one Pt atom on a free-standing octahedral (1T) TiS2 monolayer missing one S atom from the upper face and a nearest S atom from the lower face / RPBE on r2SCAN+rVV10 geometries (remark: not checked against measurements; the empty opening is metastable) / penetration barrier through the sheet from the landing site: 0.87 eV
a-SiO2 (4.1 Si-CH3/nm²), etch step (*O)3Si(CH3) + HF(g) + NH3(g) → (*O)2SiF(CH3) + *OH + NH3(g) (HF breaking the Si-O back bond, with NH3 as the proton's relay), at the Si that starts bonded to O at 1.62, O at 1.64, O at 1.67 and C at 1.85 Å, whose 1.62 Å bond breaks, 1.45 nm² cell / HSE06-D3(BJ)//r2SCAN+rVV10 (remark: r2SCAN+rVV10 missed its lab check on barriers; a better way to the gas may need less; may include the release of crowding strain; one patch of a glass that a learned potential made; one site of one small amorphous model) / maximum energy increase from any state to any later state along the reaction path, counting desorption: 0.99 eV
regular Si-N bond near the interface of Si3N4 on the polar faces of GaN, 1.1 Å into the amorphous Si3N4 from interface 2, the N face, (000-1), of GaN against Si3N4, total charge 0, reaction: Si-N + H2O → Si-OH + H-N / HSE06 hybrid DFT (remark: one path at one site in one model; the bonds that change differ from those named; an end point may not be fully relaxed; may include a change elsewhere in the stack; the path dips below its end; not checked against measurements) / relative energy of the final state (zero: separated neutral site and H2O gas molecule): -0.13 eV
gallium zinc oxide (amorphous, 1 Ga per 2 Zn), Ga atom (with a share of the trapped electrons; neighbours O at 1.82, 1.89 and 1.89 Å; nearest metal Ga at 2.52 Å; 1.57 Å from the defect) at an O vacancy (charge 0; the missing O was bonded to 2 Ga and 1 Zn; nearest metals Ga at 1.5 Å, Ga at 1.6 Å, Zn at 2.0 Å, Zn at 2.7 Å and Zn at 3.6 Å) / HSE06 on r2SCAN geometries (remark: such values missed their lab check; a learned potential made the glass) / gallium-71 quadrupolar coupling C_Q: -14.0 MHz / EFG asymmetry parameter η: 0.72
aluminum arsenide, P_Al, charge +2 / HSE06 hybrid DFT / isotropic on-site force constant of P: 12.5 eV/Å²
zinc-blende Si0.5Ge0.5, V_Ge, an ordered alloy, charge -3, spin 1/2, about C2v symmetry, nucleus: Si with 3 Ge at 2.47 to 2.56 Å and 1 Si at 2.73 Å, with the most spin, mean of 2 alike / DD-PBE0 on HSE06 geometries (remark: a lower, rearranged state exists; the state is in doubt; the isotropic part lacks core polarization) / ²⁹Si Fermi contact term: -474 MHz / axial spin-dipolar term b of the ²⁹Si A-tensor (A∥ = a_iso + 2b): -10.3 MHz
bare Ir(111), reaction MoO2Cl2 → MoOCl2* + O* (dissociative adsorption), 1.02 nm² cell / transition-state theory on r2SCAN+rVV10 (remark: this method missed its lab check on barriers; a lower path may exist) / log10[k(100 °C)/s⁻¹], starting from the adsorbed state: 9.9 / log10[k(200 °C)/s⁻¹], starting from the adsorbed state: 10.6 / log10[k(300 °C)/s⁻¹], starting from the adsorbed state: 11.0 / log10[k(400 °C)/s⁻¹], starting from the adsorbed state: 11.3
the reaction CH3CCHCCH* → CH2CCHCCH* + H* on Co/Si-terminated CoSi(100) / harmonic transition-state theory on optB88-vdW//rev-vdW-DF2 (remark: the same calculation in rev-vdW-DF2 missed its lab check on barriers) / lg(k_fwd/s⁻¹) at 200 °C: 4.1 / lg(k_fwd/s⁻¹) at 300 °C: 5.7 / lg(k_fwd/s⁻¹) at 400 °C: 6.8 / log10 of the reverse rate coefficient in s⁻¹ per surface site at 300 °C, for unit coverages of the reacting species: 9.7
amorphous multicomponent oxide with In, Ga and Zn cations in a mole ratio of 4:2:3, O atom (of a hydroxyl; neighbours Zn at 1.89 Å (which has 4 O), Zn at 1.93 Å (4 O); H at 0.977 Å; 0.98 Å from the defect) at interstitial H (charge +1; as a hydroxyl; nearest metals Zn at 2.4 Å, Zn at 2.5 Å, Zn at 2.6 Å, In at 2.8 Å and In at 3.6 Å) / LAK ΔSCF on r2SCAN geometries (remark: a learned potential made the glass; includes a lasting rearrangement of the glass; without the cell's charged background, about 0.2 eV higher per unit of positive charge) / oxygen 1s core-level binding energy minus its mean value in the film without defects: 1.07 eV
amorphous multicomponent oxide with In, Ga and Zn cations in a mole ratio of 1:2:1, metal with a share of the trapped electrons at an O vacancy (charge 0) / HSE06 on r2SCAN geometries (remark: such values missed their lab check, which had only other elements; a learned potential made the glass; some sites include a lasting rearrangement of the glass) / mean absolute ¹¹⁵In NQCC (C_Q) for 11 sites occupied by In: 307 MHz / lowest absolute value of C_Q(¹¹⁵In) across 11 sites occupied by indium: 164 MHz / highest absolute value of C_Q(¹¹⁵In) across 11 sites occupied by indium: 407 MHz / spread (1 s.d.) in the absolute value of the nuclear quadrupole coupling constant C_Q of ¹¹⁵In among 11 sites where the atom is indium: 82 MHz / average absolute ¹¹⁵In quadrupole coupling constant C_Q for the 7 sites where In is bonded to 4 O: 330 MHz / average absolute ¹¹⁵In quadrupole coupling constant C_Q for the 3 sites where In is bonded to 5 O: 221 MHz
gaseous H2Se, name: hydrogen selenide / ωB97M-V without VV10//ωB97X-D3(BJ) / dipole moment: 0.62 D
amorphous InGaZnO4 of low density (5.24 g/cm³), O atom (bonded to 1 In, 1 Ga and 1 Zn; 3.37 Å from the defect) at an O vacancy (charge +2; the missing O was bonded to 2 Ga and 1 Zn; nearest metals Zn at 1.7 Å, Ga at 2.6 Å, Ga at 2.8 Å, Ga at 3.6 Å and Ga at 3.7 Å) / r2SCAN meta-GGA (remark: such values missed their lab check; a learned potential made the glass; includes a lasting rearrangement of the glass) / ¹⁷O C_Q: 5.03 MHz / EFG asymmetry parameter η: 0.29
Ti⁺ + Cl⁻ ion-pair channel in gas-phase electron–TiCl collisions / ωB97M-V//ωB97X-D3(BJ) (remark: not checked against measurements; unsure, as CCSD(T) disagrees) / minimum energy thermochemically required for the reaction at 0 K: 7.35 eV
β-ZrF4 (100) surface, reaction Zr* + 4 F* + 4 SiCl4(g) → Zr vacancy + ZrCl4(g) + 4 SiFCl3(g) at a top Zr atom (originally bonded to 6 F), 1.54 nm² cell / r2SCAN+rVV10 (remark: this method missed its lab check on which materials etch) / overall reaction energy per removed atom: 2.06 eV
vacant O site near the boundary between non-crystalline Al2O3 and non-crystalline In3GaZn2O8, 2.6 Å into the amorphous In3GaZn2O8 from interface 1, at a site bonded to 3 In + 1 Zn / r2SCAN meta-GGA (remark: one site in one model; the defect moves or rebonds away from this site; not converged with the cell's size; a lower structure may be missing; the same calculation in HSE06 missed its lab check) / effective Hubbard correlation energy U of the defect at charge +1: -0.15 eV
inward diffusion of N at the ferromagnetic Co(0001) surface, 2.1 N atoms/nm², from its most stable site up to 2.15 Å deep to that 2.15 to 4.3 Å deep / rev-vdW-DF2 / overall activation barrier Ea (not ZPE-corrected): 1.47 eV / zero-point vibrational energy (ZPVE) correction to the barrier height: -0.01 eV / pre-exp. factor (300 °C): 6.6e+12 s⁻¹
surface-chlorinated α-Al2O3(0001) with terminal Cl and bridging OH coverages of 5.1 and 5.1 nm⁻², respectively, etch step *AlCl + *OH + HF(g) + HF(g) → *AlCl-F + HF(g) + H2O(g) (HF turning OH into H2O, with a second HF as the proton's relay), 1.37 nm² cell / r2SCAN+rVV10 (remark: not checked against measurements) / activation energy from the adsorbed state: 1.35 eV / relative TS energy (separated reactants = 0): 0.33 eV
gas-phase dissociation InH2(SiMe3)⁺ (in loosely held pieces) → InH(SiMe3)⁺ + H / ωB97M-V//ωB97X-D3(BJ) (remark: not checked against measurements) / dissociation energy at 0 K: 1.96 eV
amorphous multicomponent oxide with In, Ga and Zn cations in a mole ratio of 1:1:2, Zn atom (neighbours O at 1.83, 1.91 and 2.20 Å; H at 1.65 Å; nearest metal Ga at 2.74 Å; 1.65 Å from the defect) at an O vacancy holding one H (charge +1; as H on metal; the missing O was bonded to 1 In and 3 Zn; nearest metals Zn at 1.8 Å, In at 2.1 Å, Zn at 2.3 Å, Zn at 2.5 Å and Zn at 3.6 Å) / LAK on r2SCAN geometries (remark: such values missed their lab check; a learned potential made the glass) / ⁶⁷Zn NQCC (C_Q): 33.7 MHz / EFG asymmetry parameter η: 0.76
the aqueous cleavage of the Si-Si bond of Si(SiH3)F2-SiH3 (a cluster model of silicon) by HF, 4 further explicit waters, etchant at 1 mol/L, associative path / LC-ωPBE-D3(BJ)/SMD//B3LYP-D4 (remark: this method missed its lab check) / activation free energy at 25 °C (largest rise from the reactants or any earlier minimum): 83.0 kJ/mol / log10 of the reaction rate per bond in 1/s from the Eyring equation at 25 °C with 1 M etchant: -1.8
process MnI(g) + e⁻ → Mn(g) + I⁺(g) + 2e⁻ / r2SCAN-D4//ωB97X-D3(BJ) (remark: not checked against measurements; includes a large, rough spin-orbit shift) / minimum energy thermochemically required for the reaction at 0 K: 13.19 eV
B1 zirconium nitride, (110) top surface, current along [1-10], single crystal with fully diffuse surfaces / r2SCAN + a Boltzmann size-effect model (remark: not checked against measurements; its bulk resistivity comes from a calculation that missed its lab check; the phonons aren't converged) / film resistivity ρ at t = 5 nm, T = 295 K: 22.3 μΩ cm / film resistivity ρ at t = 10 nm, T = 295 K: 17.9 μΩ cm / film resistivity ρ at t = 20 nm, T = 295 K: 15.9 μΩ cm
amorphous In-Ga oxide (In:Ga = 1:1), In atom (with a share of the trapped electrons; neighbours O at 2.11, 2.20, 2.27 and 2.41 Å; nearest metal In at 2.93 Å; 3.32 Å from the defect) at interstitial H (charge -1; as a hydroxyl; nearest metals Ga at 2.5 Å, In at 2.6 Å, Ga at 2.8 Å, In at 3.2 Å and In at 3.3 Å) / r2SCAN meta-GGA (remark: such values missed their lab check, which had only other elements; a learned potential made the glass; metals trap two of the electrons, and in HSE06 such forms are almost never as stable as charge +1) / ¹¹⁵In nuclear quadrupole coupling constant (C_Q): 302 MHz / EFG asymmetry parameter η: 0.13
the reaction Hacac* → acac* + H* on Si-terminated PtSi(011) (axes b < a < c), Hacac: acetylacetone (enol), acac: acetylacetonate / harmonic transition-state theory on optB88-vdW//rev-vdW-DF2 (remark: the same calculation in rev-vdW-DF2 missed its lab check on barriers) / lg(k_fwd/s⁻¹) at 200 °C: 4.6 / lg(k_fwd/s⁻¹) at 300 °C: 6.3 / lg(k_fwd/s⁻¹) at 400 °C: 7.5 / log10 of the reverse rate coefficient in s⁻¹ per surface site at 300 °C, for unit coverages of the reacting species: -1.0 / reactive sticking coefficient at 300 °C (log10): 0.0
hydroxylated monoclinic ZrO2(-111) with 4.5 bridging OH nm⁻², reaction RuCp2 → Ru(C5H5)* + C5H5* (RuCp2 = bis(cyclopentadienyl)ruthenium), 1.33 nm² cell, gas at 10 Pa / transition-state theory on ωB97M-V//r2SCAN+rVV10 (remark: r2SCAN+rVV10 missed its lab check on sticking probabilities; the product can fall back, so it assumes a further step that takes 1 s; the saddle may be that of another motion; with estimated vibrations) / lg(r_net / s⁻¹) per site, competing pathways excluded, T = 150 °C: -19.4 / lg(r_net / s⁻¹) per site, competing pathways excluded, T = 250 °C: -18.1 / lg(r_net / s⁻¹) per site, competing pathways excluded, T = 350 °C: -17.3 / lg(r_net / s⁻¹) per site, competing pathways excluded, T = 450 °C: -16.6
face-centred cubic Cu(111) contact with a 7-atomic-layer rocksalt-structure TaN(111) interlayer, N-terminated, listed from the bottom up, matched at 13:9:13 surface cells, strained by up to 1.5%, each crystal's close-packed rows turned from the last one's by 14° then 14°, the two leads aligned / r2SCAN meta-GGA (remark: an idealized interface; a layer is distorted or partly rebuilt) / areal Bader charge density of the bottom Cu: 3.7 e/nm² / net charge per unit area of the TaN from Bader analysis: -6.6 e/nm² / Bader charge transfer per unit area, top Cu (positive when this Cu donates electrons): 2.9 e/nm²
reaction TiO(OH)2(g) + e⁻ → Ti(OH)2(g) + O⁻(g) / r2SCAN-D4//ωB97X-D3(BJ) (remark: not checked against measurements) / minimum energy thermochemically required for the reaction at 0 K: 5.59 eV
wurtzite GaN with Zn on 8.33% of the cation sites and Ti on 8.33% of the cation sites, stress-free, one quasi-random Ga40Zn4Ti4N48 cell / r2SCAN+rVV10 / mean Bader net atomic charge on gallium: 1.67 e / mean Bader net atomic charge on zinc: 1.12 e / mean Bader net atomic charge on titanium: 2.04 e / mean Bader net atomic charge on nitrogen: -1.65 e
wurtzite Al0.75Sc0.25N alloyed with Y at 16.7% of the cation sites, (0001) film at +2% biaxial strain, one quasi-random Al28Sc12Y8N48 cell, lowest unconstrained path found for polarization reversal in 48 formula units / HSE06 on r2SCAN+rVV10 geometries / computed Eg (at the transition state): 3.59 eV
gas-phase dissociative ionization e⁻ + SiMeI3 → SiI3 + CH3⁺ + 2 e⁻ / B2GP-PLYP-D3(BJ)//ωB97X-D3(BJ) (remark: not checked against measurements) / minimum energy thermochemically required for the reaction at 0 K: 13.30 eV
one Ne atom + pristine 1L-TaS2 (1H phase, no substrate), in its physisorption well / rev-vdW-DF2 / distance along the surface normal from the sheet mid-plane: 4.55 Å / Bader net charge Q_Ne: -0.01 e / nearest-neighbor distance from guest Ne to sheet S: 3.53 Å / maximum displacement magnitude u_max among sheet atoms: 0.01 Å / total m_spin: 0.00 Bohr magnetons
wurtzite AlN co-doped with Zn (8.33% of cation sites) and Si (8.33% of cation sites), (0001) film at 0% biaxial strain, one quasi-random Al40Zn4Si4N48 cell / DFT-LDA (remark: not checked against measurements) / c-axis longitudinal speed of sound under open-circuit conditions: 10.49 km/s